According to CCSD(T)//ωB97X-D3(BJ), the gas-phase ligand exchange Al(CH3CH(CH3)O)(CH3)2 + GeH4 → AlH(CH3CH(CH3)O)(CH3) + GeH3CH3 (remark: not checked against measurements) has a H(products) − H(reactants) at 298 K of 14.6 kJ mol⁻¹.
At the r2SCAN level, an O atom (bonded to 2 Al at 1.72 to 1.88 Å and 1 Y at 2.17 Å; bonded to the added Y; 3.4 Å into the amorphous Al2O3 from the electrode's outer plane) at Y on Al's site (2.4 Å into the amorphous Al2O3 from the electrode's outer plane) in a stack of amorphous Al₂O₃ sandwiched between Mo(110) electrodes with 6.2 additional O atoms/nm² (remark: one small model of the interface; the stack has a lower, rebuilt form) shows an O Bader charge (ground state) of -1.63 e and an electron gain Δn at the core-hole site (bands within ~1 eV of EF) of 0.00.
At the CCSD(T)//ωB97X-D3(BJ) level, the gas-phase dissociative electron attachment e⁻ + BCl(NMe2)2 → B(NMe2)2⁻ + Cl (remark: not checked against measurements) shows a thermochemical threshold at 0 K of 5.20 eV.
According to DD-r²SCAN, a substitutional Hg impurity at the Sn site in cassiterite (SnO₂) (total spin moment of 1 μB in the -1 charge state and 0 μB in the -2 charge state) (remark: such values missed their lab check) has an E(q = -1, Req of q = -2) − E(q = -1, Req of q = -1) of 0.80 eV, a S (q = -1, from the q = -2 geometry) of 16, an effective vibrational energy ħΩ of the charge -1 state along the -1/-2 configuration coordinate of 42 meV, an E(q = -2, Req of q = -1) − E(q = -2, Req of q = -2) of 0.91 eV, a S (q = -2, from the q = -1 geometry) of 18 and an effective vibrational energy ħΩ of the charge -2 state along the -1/-2 configuration coordinate of 42 meV.
According to HSE06, a substitutional Cr impurity at the Hf site in HfZrO₄ in Pc (polar orthorhombic phase, Hf and Zr in alternate (001) planes, charge -1, spin 3/2, about C1 symmetry, nucleus: Hf with 7 O at 2.04 to 2.26 Å, 3.43 Å from the atom with the most spin) (remark: hardly checked against measurements for such a metal; the isotropic part lacks core polarization) has a ¹⁷⁷Hf A-tensor eigenvalue of smallest magnitude of 1.63 MHz, a ¹⁷⁷Hf principal hyperfine coupling constant (middle by magnitude) of 1.76 MHz and a largest-magnitude principal value of the ¹⁷⁷Hf hyperfine tensor of 2.22 MHz.
According to rev-vdW-DF2//r²SCAN+rVV10, the reaction OH(surface) + 1/2 Br2(g) → Br(surface) + 1/2 O2(g) + 1/2 H2(g) on hydroxylated monoclinic HfO2(001), with 7.6 bridging OH per nm², after replacing 1.9 OH per nm² by Br (1.05 nm² cell) (remark: not checked against measurements) has a mean differential reaction energy over the range from zero to this coverage of 1.94 eV.
According to r²SCAN+rVV10, a wurtzite ZnO (0001) slab model (space group P63mc, 6 cation layers, no substrate) (2×2 supercell, 4 NH₂⁻ adsorbed on the positive surface and as many H⁺ on the negative surface per 36 Å² cell) (remark: the same calculation in HSE06 missed its lab check; some molecules are loosely bound and turn easily; sensitive to the arrangement of H; the k-mesh can miss a band edge) has an E_vac − E_VBM(bulk) at the positive polar surface of 4.10 eV and an ionization energy (IE) from the bulk VBM at the face with negative polarization charge of 4.21 eV.
According to HSE06, a substitutional Al impurity at the Ge site complexed with a substitutional Y impurity at the Ge site in α-quartz GeO₂ (charge -1, spin 1/2, about C1 symmetry, nucleus: O with 1 Al at 1.72 Å and 1 Ge at 1.72 Å, 2.63 Å from the atom with the most spin) has a smallest-magnitude principal value of the ¹⁷O hyperfine tensor of 6.41 MHz, a ¹⁷O HFC principal value Aii (second largest in magnitude) of 6.53 MHz, a ¹⁷O HFC principal value Aii (greatest in magnitude) of -14.0 MHz and a core-polarization contribution to the ¹⁷O isotropic hyperfine coupling constant of 5.54 MHz.
According to LAK on r²SCAN geometries, a Zn atom (bonded to 4 O; 3.58 Å from the defect) at an O vacancy holding two H (charge 0; as two H on metals; the missing O was bonded to 2 Ga and 1 Zn; nearest metals Ga at 1.7 Å, Ga at 2.9 Å, Ga at 3.1 Å, Zn at 3.6 Å and Ga at 3.7 Å) in amorphous Ga-Zn oxide (Ga:Zn = 1:1) (remark: such values missed their lab check; a learned potential made the glass; includes a lasting rearrangement of the glass) has a ⁶⁷Zn NMR quadrupolar coupling parameter C_Q of 11.2 MHz.
At the RPBE on r²SCAN geometries level, one impact of a neutral 50 eV Ar atom on H/Si(111) at 1 ML on top Si sites with 7.8 H atoms per nm² swapped for Cl (incident along the surface normal, on a trajectory passing 1.72 Å from the Cl atom 2.1 Å above the top and 1.72 Å from the Si atom at the top, substrate at 0 K, at the moment of maximum force on the projectile) (remark: not checked against measurements; one trajectory, not a mean) shows a potential energy relative to the slab at rest and the projectile at infinity of 27.23 eV.
At the r²SCAN with a full core hole level, an O atom (neighbours In at 2.01 Å (which has 5 O), In at 2.08 Å (6 O); 3.85 Å from the defect) at an O vacancy (charge +2; the missing O was bonded to 2 In and 1 Ga; nearest metals Ga at 1.3 Å, In at 2.4 Å, In at 2.5 Å, Zn at 2.9 Å and In at 3.3 Å) in amorphous In-Ga-Zn oxide (In:Ga:Zn = 10:1:1) (1 eV broadening, energy scale calibrated to ZnO's measured peak) (remark: not checked against measurements; a learned potential made the glass; includes a lasting rearrangement of the glass) shows a maximum cross-section σ_max of the 1st of 4 O K-edge absorption peaks of 1.03 Mb, an O K-edge absorption cross section at the 2nd of 4 peaks of 0.69 Mb, a maximum cross-section of the 3rd of 4 peaks in the O K-edge absorption spectrum of 0.39 Mb and a photoabsorption cross-section σ at O K-edge peak 4 of 4 of 0.57 Mb.
At the r²SCAN+rVV10 level, an antiparallel bilayer of Sb2Te3 sliding from AbCaB CbAcB to AbCaB AcBaC stacking (sites lettered from the bottom, anions in capitals) shows a fixed lattice constant (a = a_monolayer) of 4.263 Å.